Computed values

[r²SCAN] Pt4Rh9Ti11 (#65): net μ_spin (SOC) = 1.39 μB per formula unit
[r2SCAN+U] AcCoF6 (C2/m): maximum local spin magnetic moment μ_spin within a sphere = 3.12 μ_B
[r²SCAN] SnZn4La2Ge3 (#115): La 5d orbital occupancy per atom = 2.2, occupied La 5d band centre relative to E_F = -3.29 eV, La 4f orbital occupancy per atom = 0.2, occupied La 4f band centre relative to E_F = -1.66 eV, Zn 3d orbital occupancy per atom = 9.9, occupied Zn 3d band centre relative to E_F = -8.23 eV
[r²SCAN] AuGe(PO4)2 (C2/m): crystal density = 5.29 g/cm^3
[r²SCAN] Zr5Si3 (#140): zirconium 4d density of states at the Fermi energy per eV per zirconium atom = 0.65, silicon 3p density of states at the Fermi energy per eV per silicon atom = 0.12
[r²SCAN] AuCo2MnN (#123): m(Mn) = 3.20 μ_B, m(Co) = 1.61 μ_B, m(Au) = 0.10 μ_B
[HSE] calcium pyroniobate (#4): computed bandgap energy = 4.61 eV; vs observed: Ca2Nb2O7 (phase not stated): band gap 4.3 eV (powder)
[r²SCAN] Sn3MgLa5 (#193): La 5d orbital occupancy per atom = 2.2, occupied La 5d band centre relative to E_F = -1.49 eV, La 4f orbital occupancy per atom = 0.1, occupied La 4f band centre relative to E_F = -1.02 eV, Sn 5s orbital occupancy per atom = 1.4, occupied Sn 5s band centre relative to E_F = -6.94 eV
[r²SCAN] Ta3AgBa4O12 (#229): average net Bader charge per Ag atom = 0.70 e, average net Bader charge per Ba atom = 1.61 e, average net Bader charge per Ta atom = 2.93 e, average net Bader charge per O atom = -1.33 e
[r2SCAN+rVV10] C40H24F4N2O8Ru2 (#2): ⟨V_Bader⟩(N) = 13.3 Å^3, ⟨V_Bader⟩(H) = 6.5 Å^3, ⟨V_Bader⟩(Ru) = 13.0 Å^3, ⟨V_Bader⟩(C) = 10.3 Å^3, ⟨V_Bader⟩(O) = 14.8 Å^3, ⟨V_Bader⟩(F) = 16.0 Å^3
[r²SCAN] AgTi2HfN (#123): Hf 5d orbital occupancy per atom = 3.0, occupied Hf 5d band centre relative to E_F = -2.41 eV, Ti 3d orbital occupancy per atom = 2.8, occupied Ti 3d band centre relative to E_F = -1.76 eV, Ag 4d orbital occupancy per atom = 9.6, occupied Ag 4d band centre relative to E_F = -5.24 eV
[HSE] KOsCl6 (C2/c): computed minimum direct band gap = 2.21 eV
[r2SCAN+rVV10] AgCeBaS3 (#63): formation energy per atom = -1.91 eV atom⁻¹
[r2SCAN+U] RuCuO4 (#30): Cu 3d orbital occupancy per atom = 9.1, occupied Cu 3d band centre relative to E_F = -4.36 eV, Ru 4d orbital occupancy per atom = 5.5, occupied Ru 4d band centre relative to E_F = -4.82 eV, O 2p orbital occupancy per atom = 4.8, occupied O 2p band centre relative to E_F = -4.05 eV
[r²SCAN] ThMn2Si2 (I4/mmm): magnitude of the spin contribution to the manganese magnetic moment in the presence of SOC = 3.35 μ_B
[HSE] CuK2P3S9 (#14): computed bandgap energy = 2.96 eV